Simulation summary

amorphous InGaZnO4 of low density (5.24 g/cm³), O atom (bonded to 1 In and 2 Zn; to 2 In and 2 Zn without the defect; 3.08 Å from the defect) at an O vacancy (charge +2; the missing O was bonded to 3 In and 1 Zn; nearest metals In at 2.4 Å, In at 2.6 Å, Zn at 2.8 Å, In at 3.2 Å and Zn at 3.3 Å) by r2SCAN meta-GGA (remark: such values missed their lab check; a learned potential made the glass; includes a lasting rearrangement of the glass) → quadrupole coupling C_Q of ¹⁷O 4.84 MHz, field-gradient asymmetry η 0.04